r2SCAN+rVV10 predicts that a C atom (in CH3; bonded to 3 H, and to Ti of the surface) of the adsorbed product of the step AlMe3 → AlMe2* + Me* on bare TiO2 rutile (110) surface (surface concentration Γ = 0.87 nm⁻²) (remark: the product may have lower forms) has a bond distance R(C–H) of 1.09 Å, a length of the C-Ti bond to the substrate of 2.06 Å and a vertical distance above the highest heavy atom of the adsorbate-free surface of 1.2 Å.
r2SCAN+rVV10 gives a C atom (in C9H21O3Ti; bonded to H, O and 2 C; one of 3 alike) of the adsorbed product of the step O-H* + Ti(OiPr)4 → O-Ti(OiPr)3* + iPrOH on amorphous Ta2O5 with 4.7 OH groups/nm² (surface concentration Γ = 0.79 nm⁻²) (remark: one small patch, and a learned potential made the glass; the surface is metastable, as it has a lower form; the product may have lower forms) a bond distance R(C–H) of 1.10 Å, a bond distance R(C–O) of 1.43 Å, a r(C-C) of 1.52 Å and a vertical distance above the highest heavy atom of the adsorbate-free surface of 1.6 Å.
r2SCAN+rVV10 gives a C atom (in a molecule with no bond to the surface; bonded to 3 H and N; one of 2 alike) of intact adsorbed 1,3-dimethylimidazol-2-ylidene on hydroxylated α-Al2O3(0001) surface with 15.3 bridging OH groups per nm² (surface concentration Γ = 0.73 nm⁻²) a bond distance R(C–H) of 1.09 Å, a bond distance R(C–N) of 1.45 Å and a vertical distance above the highest heavy atom of the adsorbate-free surface of 3.1 Å.
r2SCAN+rVV10 gives a C atom (in C4H12NO3Si; bonded to H, N, O and C) of the adsorbed product of the step O-SiH2(NEt2)* + O3 → O-SiH2(NEtCHMe-OOOH)* (earlier: SiH2(NEt2)2 binds at O-H and loses NEt2 as HNEt2) on (101)-oriented α-cristobalite SiO2 with a single-silanol surface concentration of 4.9 × 10¹⁴ cm⁻² (surface concentration Γ = 0.61 nm⁻²) (remark: the product may have lower forms) a bond distance R(C–H) of 1.09 Å, a bond distance R(C–N) of 1.42 Å, a bond distance R(C–O) of 1.49 Å, a r(C-C) of 1.51 Å and a vertical distance above the highest heavy atom of the adsorbate-free surface of 3.0 Å.
r2SCAN+rVV10 gives a C atom (bonded to 2 H and 2 C; one of 4 alike) of intact adsorbed HexSH on bare Cu(111) slab (surface concentration Γ = 0.67 nm⁻²) a bond distance R(C–H) of 1.10 Å, a r(C-C) of 1.52 Å and a vertical distance above the highest heavy atom of the adsorbate-free surface of 3.4 Å.
r2SCAN+rVV10 gives a C atom (in C6H16NSi; bonded to H, N and 2 C; C-N 1.52 Å, C-C 1.53 Å) of reacted SiH3(NiPr2) (split into C6H16NSi (on Ga and O) and H (on Ga)) on bare β-Ga2O3(010) (coverage 0.73 per nm²) (remark: the surface is metastable, as it has a lower form; other products may be lower) a bond distance R(C–H) of 1.09 Å and a vertical distance above the highest heavy atom of the adsorbate-free surface of 2.7 Å.
r2SCAN+rVV10 predicts that a C atom (bonded to 2 H, C and S) of intact adsorbed BuSH on bare NiSi(010), in the setting Pnma, whose b is the shortest axis (coverage 0.89 per nm²) (remark: the thin slab distorts; the surface is metastable, as it has a lower form; at best metastable, as a reacted form is lower) has a bond distance R(C–H) of 1.09 Å, a r(C-C) of 1.52 Å, a bond distance R(C–S) of 1.83 Å and a vertical distance above the highest heavy atom of the adsorbate-free surface of 3.0 Å.
r2SCAN+rVV10 predicts that a C atom (in C4H10AlO; bonded to H, O and 2 C) of the adsorbed product of the step AlMe2(OiPr) → AlMe(OiPr)* + Me* on bare Pt(111) slab (surface concentration Γ = 0.94 nm⁻²) (remark: the program warned about the relaxation's electronic state; the product may have lower forms) has a bond distance R(C–H) of 1.10 Å, a bond distance R(C–O) of 1.44 Å, a min. C-C bond distance of 1.51 Å, a longest C–C bond length of 1.52 Å and a vertical distance above the highest heavy atom of the adsorbate-free surface of 3.0 Å.
r2SCAN+rVV10 gives a C atom (in C7H12NZr; bonded to H, 2 C and Zr; one of 5 alike) of the adsorbed product of the step O-Zr(C5H5)(NMe2)2* → O-ZrH(C5H5)(NMe2)* + MeN=CH2 (earlier: ZrCp(NMe2)3 binds at O-H and loses NMe2 as HNMe2) on monoclinic ZrO2(-111) hydroxylated to 4.5 bridged OH groups/nm² (surface concentration Γ = 0.75 nm⁻²) (remark: the product may have lower forms) a bond distance R(C–H) of 1.08 Å, a min. C-C bond distance of 1.41 Å, a longest C–C bond length of 1.42 Å, a bond distance R(C–Zr) of 2.56 Å and a vertical distance above the highest heavy atom of the adsorbate-free surface of 3.4 Å.